Calculated properties

## Na4CdP2 (space group R-3m, rhombohedral)
r2SCAN+rVV10 results
zz component of the Cd electric-field-gradient tensor in its principal axis system: -34.2 ×10²¹ V/m²
asymmetry parameter η of the Cd EFG tensor: 0.00
zz component of the P electric-field-gradient tensor in its principal axis system: 4.62 ×10²¹ V/m²
asymmetry parameter η of the P EFG tensor: 0.00

## AlWO4 (space group C2/m)
r2SCAN+U results
zz component of the Al electric-field-gradient tensor in its principal axis system: 0.53 ×10²¹ V/m²
asymmetry parameter η of the Al EFG tensor: 0.12
magnitude of e²qQ/h at the Al site: 1.86 MHz
highest pure quadrupole resonance frequency of aluminum: 0.557 MHz
zz component of the W electric-field-gradient tensor in its principal axis system: -2.66 ×10²¹ V/m²
asymmetry parameter η of the W EFG tensor: 0.70

## YAuZn (space group P-62m, hexagonal)
r²SCAN results
zz component of the Y electric-field-gradient tensor in its principal axis system: -2.30 ×10²¹ V/m²
asymmetry parameter η of the Y EFG tensor: 0.66

## Li2PbCeCl8 (space group P-1)
r2SCAN+rVV10 results
zz component of the Li electric-field-gradient tensor in its principal axis system: 0.086 ×10²¹ V/m²
asymmetry parameter η of the Li EFG tensor: 0.42
magnitude of e²qQ/h at the Li site: 0.083 MHz
highest pure quadrupole resonance frequency of lithium: 0.043 MHz
zz component of the Pb electric-field-gradient tensor in its principal axis system: -19.6 ×10²¹ V/m²
asymmetry parameter η of the Pb EFG tensor: 0.82

## Y2MgRu2 (space group P4/mbm, tetragonal)
r²SCAN results
zz component of the Ru electric-field-gradient tensor in its principal axis system: 5.62 ×10²¹ V/m²
asymmetry parameter η of the Ru EFG tensor: 0.93
magnitude of e²qQ/h at the Ru site: 62.5 MHz
highest pure quadrupole resonance frequency of ruthenium: 16.7 MHz

## CaPbMgCl6 (space group P-31c, trigonal)
r2SCAN+rVV10 results
zz component of the Mg electric-field-gradient tensor in its principal axis system: -0.013 ×10²¹ V/m²
asymmetry parameter η of the Mg EFG tensor: 0.00
magnitude of e²qQ/h at the Mg site: 0.060 MHz
highest pure quadrupole resonance frequency of magnesium: 0.018 MHz
zz component of the Cl electric-field-gradient tensor in its principal axis system: 6.40 ×10²¹ V/m²
asymmetry parameter η of the Cl EFG tensor: 0.97

## C8H7N3OS (space group P2_1/c, monoclinic)
r2SCAN+rVV10 results
zz component of the O electric-field-gradient tensor in its principal axis system: -13.4 ×10²¹ V/m²
asymmetry parameter η of the O EFG tensor: 0.36
magnitude of e²qQ/h at the O site: 8.29 MHz
highest pure quadrupole resonance frequency of oxygen: 2.43 MHz
zz component of the S electric-field-gradient tensor in its principal axis system: 20.7 ×10²¹ V/m²
asymmetry parameter η of the S EFG tensor: 0.97

## K2Li3I5 (space group C2/m, monoclinic)
r2SCAN+rVV10 results
zz component of the K electric-field-gradient tensor in its principal axis system: 0.21 ×10²¹ V/m²
asymmetry parameter η of the K EFG tensor: 0.51
magnitude of e²qQ/h at the K site: 0.301 MHz
highest pure quadrupole resonance frequency of potassium: 0.157 MHz

## Ca2Rh2In3 (space group C2/m)
r²SCAN results
zz component of the Ca electric-field-gradient tensor in its principal axis system: -3.18 ×10²¹ V/m²
asymmetry parameter η of the Ca EFG tensor: 0.15
magnitude of e²qQ/h at the Ca site: 3.14 MHz
highest pure quadrupole resonance frequency of calcium: 0.671 MHz
zz component of the Rh electric-field-gradient tensor in its principal axis system: -8.26 ×10²¹ V/m²
asymmetry parameter η of the Rh EFG tensor: 0.57

## YPd4CuIn2 (space group R-3m)
r²SCAN results
zz component of the In electric-field-gradient tensor in its principal axis system: 7.43 ×10²¹ V/m²
asymmetry parameter η of the In EFG tensor: 0.00
magnitude of e²qQ/h at the In site: 139 MHz
highest pure quadrupole resonance frequency of indium: 23.1 MHz

## PrCu3Fe4O12 (space group Im-3, cubic)
r2SCAN+U results
zz component of the Pr electric-field-gradient tensor in its principal axis system: 0.00 ×10²¹ V/m²
zz component of the Cu electric-field-gradient tensor in its principal axis system: -13.6 ×10²¹ V/m²
asymmetry parameter η of the Cu EFG tensor: 0.23
magnitude of e²qQ/h at the Cu site: 72.3 MHz
highest pure quadrupole resonance frequency of copper: 36.5 MHz
zz component of the Fe electric-field-gradient tensor in its principal axis system: -0.36 ×10²¹ V/m²

## ZrPdCu4 (space group F-43m)
r²SCAN results
zz component of the Zr electric-field-gradient tensor in its principal axis system: 0.00 ×10²¹ V/m²
zz component of the Pd electric-field-gradient tensor in its principal axis system: 0.00 ×10²¹ V/m²
zz component of the Cu electric-field-gradient tensor in its principal axis system: -2.75 ×10²¹ V/m²
asymmetry parameter η of the Cu EFG tensor: 0.00
magnitude of e²qQ/h at the Cu site: 14.6 MHz
highest pure quadrupole resonance frequency of copper: 7.32 MHz

## CaYAuSi3 (space group Fmmm, orthorhombic)
r²SCAN results
zz component of the Ca electric-field-gradient tensor in its principal axis system: -0.83 ×10²¹ V/m²
asymmetry parameter η of the Ca EFG tensor: 0.48
magnitude of e²qQ/h at the Ca site: 0.821 MHz
highest pure quadrupole resonance frequency of calcium: 0.172 MHz
zz component of the Y electric-field-gradient tensor in its principal axis system: -1.70 ×10²¹ V/m²
asymmetry parameter η of the Y EFG tensor: 0.81

## Nb2VRu (space group P4/mmm, tetragonal)
r²SCAN results
zz component of the Nb electric-field-gradient tensor in its principal axis system: 2.05 ×10²¹ V/m²
asymmetry parameter η of the Nb EFG tensor: 0.33
magnitude of e²qQ/h at the Nb site: 15.8 MHz
highest pure quadrupole resonance frequency of niobium: 2.61 MHz
zz component of the V electric-field-gradient tensor in its principal axis system: -2.12 ×10²¹ V/m²
asymmetry parameter η of the V EFG tensor: 0.00

## TiMoSn4 (space group I4/mcm, tetragonal)
r²SCAN results
zz component of the Ti electric-field-gradient tensor in its principal axis system: -7.90 ×10²¹ V/m²
asymmetry parameter η of the Ti EFG tensor: 0.00
magnitude of e²qQ/h at the Ti site: 47.2 MHz
highest pure quadrupole resonance frequency of titanium: 10.1 MHz
zz component of the Mo electric-field-gradient tensor in its principal axis system: -2.39 ×10²¹ V/m²
asymmetry parameter η of the Mo EFG tensor: 0.00

## C7H7BN2O (space group P2_1/c, monoclinic)
r2SCAN+rVV10 results
zz component of the B electric-field-gradient tensor in its principal axis system: 2.76 ×10²¹ V/m²
asymmetry parameter η of the B EFG tensor: 0.35
magnitude of e²qQ/h at the B site: 2.71 MHz
highest pure quadrupole resonance frequency of boron: 1.38 MHz
zz component of the O electric-field-gradient tensor in its principal axis system: 10.1 ×10²¹ V/m²
asymmetry parameter η of the O EFG tensor: 0.37

## Ti(PO4)F (space group C2/c, monoclinic)
r²SCAN results
zz component of the Ti electric-field-gradient tensor in its principal axis system: 7.50 ×10²¹ V/m²
asymmetry parameter η of the Ti EFG tensor: 0.17
magnitude of e²qQ/h at the Ti site: 44.8 MHz
highest pure quadrupole resonance frequency of titanium: 9.57 MHz
zz component of the P electric-field-gradient tensor in its principal axis system: -1.16 ×10²¹ V/m²
asymmetry parameter η of the P EFG tensor: 0.94

## BaMg2AgSi (space group I4mm, tetragonal)
r²SCAN results
zz component of the Ba electric-field-gradient tensor in its principal axis system: 9.02 ×10²¹ V/m²
asymmetry parameter η of the Ba EFG tensor: 0.00
magnitude of e²qQ/h at the Ba site: 51.5 MHz
highest pure quadrupole resonance frequency of barium: 25.7 MHz
zz component of the Mg electric-field-gradient tensor in its principal axis system: 0.91 ×10²¹ V/m²
asymmetry parameter η of the Mg EFG tensor: 0.74

## MnCu6Ga (space group P-6m2)
r²SCAN results
zz component of the Mn electric-field-gradient tensor in its principal axis system: -0.67 ×10²¹ V/m²
asymmetry parameter η of the Mn EFG tensor: 0.91
magnitude of e²qQ/h at the Mn site: 5.33 MHz
highest pure quadrupole resonance frequency of manganese: 1.43 MHz
zz component of the Ga electric-field-gradient tensor in its principal axis system: -0.29 ×10²¹ V/m²
asymmetry parameter η of the Ga EFG tensor: 0.18

## KNaCe2S4 (space group Imma, orthorhombic)
r2SCAN+rVV10 results
zz component of the K electric-field-gradient tensor in its principal axis system: 0.59 ×10²¹ V/m²
asymmetry parameter η of the K EFG tensor: 0.31
magnitude of e²qQ/h at the K site: 0.859 MHz
highest pure quadrupole resonance frequency of potassium: 0.436 MHz
zz component of the Na electric-field-gradient tensor in its principal axis system: 0.162 ×10²¹ V/m²
asymmetry parameter η of the Na EFG tensor: 0.27

## MgRh2 (space group P6_3/mmc, hexagonal)
r²SCAN results
zz component of the Mg electric-field-gradient tensor in its principal axis system: -0.02 ×10²¹ V/m²

## ZrFeZn (space group Imma, orthorhombic)
r²SCAN results
zz component of the Zr electric-field-gradient tensor in its principal axis system: 2.60 ×10²¹ V/m²
asymmetry parameter η of the Zr EFG tensor: 0.88
magnitude of e²qQ/h at the Zr site: 11.1 MHz
highest pure quadrupole resonance frequency of zirconium: 2.98 MHz
zz component of the Fe electric-field-gradient tensor in its principal axis system: -4.43 ×10²¹ V/m²
asymmetry parameter η of the Fe EFG tensor: 0.26

## Sc6Zn5Ga (space group Cmmm)
r²SCAN results
zz component of the Ga electric-field-gradient tensor in its principal axis system: -0.21 ×10²¹ V/m²
asymmetry parameter η of the Ga EFG tensor: 0.79
magnitude of e²qQ/h at the Ga site: 0.889 MHz
highest pure quadrupole resonance frequency of gallium: 0.489 MHz

## ZnSn2O5 (space group Cmcm, orthorhombic)
r²SCAN results
zz component of the Zn electric-field-gradient tensor in its principal axis system: 4.30 ×10²¹ V/m²
asymmetry parameter η of the Zn EFG tensor: 0.19
magnitude of e²qQ/h at the Zn site: 12.7 MHz
highest pure quadrupole resonance frequency of zinc: 3.78 MHz
zz component of the Sn electric-field-gradient tensor in its principal axis system: -4.10 ×10²¹ V/m²
asymmetry parameter η of the Sn EFG tensor: 0.19

## Ba2SrV2O8 (space group R-3m, rhombohedral)
r²SCAN results
zz component of the Ba electric-field-gradient tensor in its principal axis system: -14.4 ×10²¹ V/m²
asymmetry parameter η of the Ba EFG tensor: 0.00
magnitude of e²qQ/h at the Ba site: 82.2 MHz
highest pure quadrupole resonance frequency of barium: 41.1 MHz
zz component of the Sr electric-field-gradient tensor in its principal axis system: -10.9 ×10²¹ V/m²
asymmetry parameter η of the Sr EFG tensor: 0.00

## Na2Y2B2TeO10 (space group P2_1/c, monoclinic)
r²SCAN results
zz component of the B electric-field-gradient tensor in its principal axis system: 2.68 ×10²¹ V/m²
asymmetry parameter η of the B EFG tensor: 0.42
magnitude of e²qQ/h at the B site: 2.63 MHz
highest pure quadrupole resonance frequency of boron: 1.35 MHz
zz component of the Te electric-field-gradient tensor in its principal axis system: 15.5 ×10²¹ V/m²
asymmetry parameter η of the Te EFG tensor: 0.29

## Cs2TeSe8 (space group P-1, triclinic)
r2SCAN+rVV10 results
zz component of the Cs electric-field-gradient tensor in its principal axis system: -3.03 ×10²¹ V/m²
asymmetry parameter η of the Cs EFG tensor: 0.26
magnitude of e²qQ/h at the Cs site: 0.252 MHz
highest pure quadrupole resonance frequency of cesium: 0.054 MHz
zz component of the Te electric-field-gradient tensor in its principal axis system: -102 ×10²¹ V/m²
asymmetry parameter η of the Te EFG tensor: 0.08

## RaZn2O3 (space group I4/mmm)
r²SCAN results
zz component of the Ra electric-field-gradient tensor in its principal axis system: 32.5 ×10²¹ V/m²
asymmetry parameter η of the Ra EFG tensor: 0.00
zz component of the Zn electric-field-gradient tensor in its principal axis system: 2.12 ×10²¹ V/m²
asymmetry parameter η of the Zn EFG tensor: 0.00
magnitude of e²qQ/h at the Zn site: 6.26 MHz
highest pure quadrupole resonance frequency of zinc: 1.88 MHz

## La2CoGaSb (space group P4/mmm, tetragonal)
r2SCAN+rVV10 results
zz component of the Sb electric-field-gradient tensor in its principal axis system: -4.95 ×10²¹ V/m²
asymmetry parameter η of the Sb EFG tensor: 0.00
magnitude of e²qQ/h at the Sb site: 65.0 MHz
highest pure quadrupole resonance frequency of antimony: 19.5 MHz

## RbScGeSe3 (space group P21/m)
r2SCAN+rVV10 results
zz component of the Rb electric-field-gradient tensor in its principal axis system: -4.14 ×10²¹ V/m²
asymmetry parameter η of the Rb EFG tensor: 0.45
magnitude of e²qQ/h at the Rb site: 13.4 MHz
highest pure quadrupole resonance frequency of rubidium: 6.90 MHz
zz component of the Sc electric-field-gradient tensor in its principal axis system: -0.29 ×10²¹ V/m²
asymmetry parameter η of the Sc EFG tensor: 0.60

## KLiTiS3 (space group C2/c, monoclinic)
r²SCAN results
zz component of the K electric-field-gradient tensor in its principal axis system: 1.19 ×10²¹ V/m²
asymmetry parameter η of the K EFG tensor: 0.63
magnitude of e²qQ/h at the K site: 1.73 MHz
highest pure quadrupole resonance frequency of potassium: 0.919 MHz
zz component of the Li electric-field-gradient tensor in its principal axis system: 0.037 ×10²¹ V/m²
asymmetry parameter η of the Li EFG tensor: 0.80

## ZrTiMoRh (space group P4mm, tetragonal)
r²SCAN results
zz component of the Zr electric-field-gradient tensor in its principal axis system: -0.75 ×10²¹ V/m²
asymmetry parameter η of the Zr EFG tensor: 0.00
magnitude of e²qQ/h at the Zr site: 3.20 MHz
highest pure quadrupole resonance frequency of zirconium: 0.960 MHz
zz component of the Ti electric-field-gradient tensor in its principal axis system: 0.20 ×10²¹ V/m²
asymmetry parameter η of the Ti EFG tensor: 0.00